{"formula": "Cr_Mo + H adatom pair in a suspended 2H-MoSe2 monolayer", "xc": "hybrid DFT (HSE06)", "remark": "the same atoms are lower as another defect; a charge is only barely stable; such values missed their lab check", "charge-state transition level (+/0) referenced to the VBM [eV]": 0.09, "charge-state transition level (+/0) under the CBM [eV]": 1.89, "defect level ε(+1/0) with respect to the vacuum level [eV]": -5.64}
{"formula": "wurtzite zinc(II) oxide", "sg": "No. 186", "case": "Ag_Zn–V_Zn pair, net spin 1 μB at charge 0 and 0 μB at charge -1", "xc": "HISS", "remark": "this method missed its lab check", "charge-state transition level (0/-) referenced to the VBM [eV]": 1.24, "charge-state transition level (0/-) under the CBM [eV]": 2.22}
{"formula": "2H-aluminum nitride", "case": "point defect As_Al, net spin 1 μB at charge -3 and 0 μB at charge -4", "xc": "HISS", "remark": "one charge is never the lowest (negative U); an unsure charge correction; this method missed its lab check", "charge-state transition level (3-/4-) referenced to the VBM [eV]": 6.02, "charge-state transition level (3-/4-) under the CBM [eV]": 0.60}
{"formula": "ordered Hf0.5Zr0.5O2", "sg": "No. 4", "case": "point defect Rh_Zr, an ordered alloy", "xc": "hybrid DFT (HSE06)", "remark": "less sure for a partly filled d or f shell; the host's gap may be too narrow", "charge-state transition level (2-/3-) referenced to the VBM [eV]": 4.16, "charge-state transition level (2-/3-) under the CBM [eV]": 1.57}